Q: What does ωB97X-D3(BJ) give for the reactant complex of the gas-phase oxygen transfer Rh(hfac)(CO) + N2O → RhO(hfac)(CO) + N2 (singlet; hfac: hexafluoroacetylacetonate)?
A: The ΔS with respect to the free reactants at 298 K and 1 bar is -153.7 J/(mol K), the Rh···N separation in the additional bonding contact between the reactants is 2.01 angstrom, the Mayer bond order of the extra rhodium–nitrogen bond connecting the two reactant fragments is 0.28 and the sum of Hirshfeld charges on the atoms of the first reactant is -0.10 e.

Q: What does ωB97X-D3(BJ) give for the prereaction complex for the ligand exchange HfH3F(g) + AlH3(g) → HfH4(g) + AlH2F(g) (multiplicity: singlet)?
A: The ΔS with respect to the free reactants at 298 K and 1 bar is -144.0 J/(mol K), the Hf···Al separation in the additional bonding contact between the reactants is 2.65 angstrom, the Mayer bond order of the extra hafnium–aluminum bond connecting the two reactant fragments is 0.52, the Hf···H separation in the additional bonding contact between the reactants is 2.13 angstrom, the Mayer bond order of the extra hafnium–hydrogen bond connecting the two reactant fragments is 0.33 and the H···Al separation in the additional bonding contact between the reactants is 1.66 angstrom.